| crystal | symmetry | functional | result |
|---|---|---|---|
| PbSnBr$_6$ | R3 | PBE+D3(BJ) | computed band gap 1.52 eV |
| ordered GaSb$_{0.75}$As$_{0.25}$ | P$\bar{4}$3m | PET-MAD-S 1.6 (machine-learned potential) | volume 27.3 Å³ per atom |